## tetragonal Sn2PbSSeTe (I4mm)
HSE06 hybrid DFT results
excess enthalpy over a mechanical mixture of I4mm Pb3SSeTe and I4mm Sn3SSeTe: -9.376 meV atom⁻¹

## orthorhombic Sn5PbS2Se2Te2 (Amm2)
DFT (PBEsol) results
remark: doubtful: the cell and its end members may not have kept one structure
excess enthalpy over a mechanical mixture of I4mm Pb3SSeTe and I4mm Sn3SSeTe: -5.471 meV atom⁻¹